Computed values

Formula  Space group  Theory  Calculated energy band gap [eV]
AgIn2Sn  P4mm  WC  0.00